Q: What does r²SCAN give for TaPd9Sn2 intermetallic [P4/mmm]?
A: The shear modulus is 55 GPa and the Young's modulus E is 150 GPa.

Task: estimate the HSE06, with r²SCAN's spin-orbit correction result for Ba6BiP3 [Pmn21] (wavelength: 355, thickness: 2000, diameter: 50, bias: 3, gap: HSE06, bands: semilocal).
Answer: theoretical band gap energy Eg of the photodiode material 1.26 eV

Task: estimate the isotropic Eliashberg theory in r²SCAN result for Ti5O [C2/c].
Answer: isotropic Migdal–Eliashberg critical temperature 1.0 K

Q: What does r²SCAN+rVV10 give for Si2TeSe2 [Cc]?
A: The crystallographic density Dx is 3.44 g cm⁻³, the E_hull (compound itself excluded from the hull) is 280 meV per atom and the E_coh is 3.56 eV atom⁻¹.

Task: estimate the r²SCAN result for a (010)-oriented surface of La2SiP [Cmcm].
Answer: specific surface energy 0.7 J m-2

Task: estimate the r²SCAN+rVV10 result for a (001)-oriented surface of tin(II) tetrachloroaluminate (Al2SnCl8) [C2/c].
Answer: specific surface energy 0.1 J m-2

Q: What does HSE06 give for Ca2La2In2N (calcium lanthanum indium nitride) [I4_1/amd]?
A: The theoretical bandgap energy is 0.0 eV.

Task: estimate the r²SCAN, at 300 K with vibrations result for LaCoNiAs2 (lanthanum cobalt nickel arsenide) [P4/nmm].
Answer: vibrationally corrected r²SCAN volume at 300 K 16.98 Å³ per atom

Q: What does r²SCAN give for ZrSiO4 [I41/amd]?
A: The κL along a at 300 K (BTE, r2SCAN) is 20.21 W/m-K, the lattice thermal conductivity along the b axis at 300 K (BTE, r2SCAN) is 20.21 W/m-K, the c-axis κ_lat at 300 K from first-principles Boltzmann transport (r²SCAN) is 24.08 W/m-K, the thermal-conductivity-weighted median phonon mean free path at 300 K from r2SCAN BTE calculations is 55.0 nm, the κL (avg., isotopically pure, 300 K, r2SCAN-BTE) is 21.92 W/m-K and the Γ_4ph/Γ_total of heat-carrying phonons at 300 K (r2SCAN, BTE) is 3.8 %.
Measurements on ZrSiO4 (I41/amd) find a thermal conductivity of 0.0401 W/(cm K), or 4.01 W/(m K) (zircon, single crystal, in the basal plane, 318.7 K, natural crystal with some impurity) and a thermal conductivity of 4.05 W/(m K) (zircon, single crystal, along c, 311 K, natural mineral, high vacuum apparatus).

Q: What does HSEsol give for ordered BeGeSb1.5P0.5 [C2]?
A: The magnetization M is 0.0 μB per atom.

Q: What does r²SCAN+rVV10 give for a (11-24)-oriented surface of LiBaSb (lithium barium antimonide) [P6_3/mmc]?
A: The specific surface energy is 0.7 J m-2.

Q: What does anisotropic Eliashberg theory in r²SCAN give for HoNiC2 [Amm2]?
A: The anisotropic Eliashberg Tc (r2SCAN, with any spin-orbit correction) is 2.5 K.